1. beta-silicon nitride, Tc_Si, net spin 3 μB at charge -4 and 2 μB at charge -5: HISS (remark: one charge is never the lowest (negative U); an unsure charge correction; this method missed its lab check) transition level above valence band (-4/-5) 5.23 eV, transition level below conduction band (-4/-5) 1.40 eV